Compound & Space group & Case & Method & Remark & tin-119 hyperfine tensor eigenvalue with the smallest absolute value [MHz] & A(¹¹⁹Sn) principal value (middle in magnitude) [MHz] & tin-119 hyperfine tensor eigenvalue with the largest absolute value [MHz] \\
\hline
rutile SnO2 & No. 136 & Os replacing Sn (OsSn), charge +1, spin 3/2, about D2h symmetry, nucleus: Sn with 6 O at 2.05 to 2.12 Å, 3.72 Å from the atom with the most spin, mean of 4 alike & DFT-HSE06 & the isotropic part lacks core polarization & -13.1 & -13.1 & -18.2 \\